First-principles data

Compound	Space group	Functional	Result
C6H12ClCuNO5	Cc	r2SCAN+rVV10	Cu quadrupolar coupling magnitude 65.7 MHz; highest ν$_{NQR}$(Cu) 33.0 MHz; electric field gradient (EFG) V$_{zz}$ at chlorine nuclei 11.1 ×10²¹ V/m²; EFG asymmetry parameter η at the Cl site 0.30; Cl quadrupolar coupling magnitude 21.8 MHz; highest ν$_{NQR}$(Cl) 11.1 MHz
LaMgMnSi2	I-4m2	r²SCAN	density of states at the Fermi energy 0.28 per eV per atom